First-principles data

We ran DFT-r2SCAN on Sn in I4₁/amd (white-tin-type structure, in shear on (010) along [100], other stresses relaxed) and found that its strain normal to the shear plane at 15.8% shear strain is 1.9 %, its strain normal to the shear plane at 16.2% shear strain is 2.2 %, its strain normal to the shear plane at 16.6% shear strain is 3.4 % and its strain normal to the shear plane at 17.5% shear strain is 3.4 %. When CuI in F4̄3m (in shear on (111) along [-1-12], other stresses relaxed) is calculated with DFT-r2SCAN, the strain normal to the shear plane at 1.4% shear strain is 0.0 %, the strain normal to the shear plane at 3.5% shear strain is 0.0 %, the strain normal to the shear plane at 7% shear strain is 0.0 %, the strain normal to the shear plane at 10.5% shear strain is 0.1 %, the strain normal to the shear plane at 14% shear strain is 0.2 % and the strain normal to the shear plane at 17.5% shear strain is 0.3 %. We ran DFT-r2SCAN on an ordered alloy with Si substituting for 1 of 16 Ge atoms in Ge in Fd3̄m (neutral Ge15Si cell of symmetry F-43m, in shear on (111) along [11-2], other stresses relaxed) and found that its strain normal to the shear plane at 21% shear strain is 0.3 %, its strain normal to the shear plane at 24.5% shear strain is 0.3 %, its strain normal to the shear plane at 28% shear strain is 0.2 %, its strain normal to the shear plane at 31.5% shear strain is 0.1 % and its strain normal to the shear plane at 35% shear strain is -0.2 %.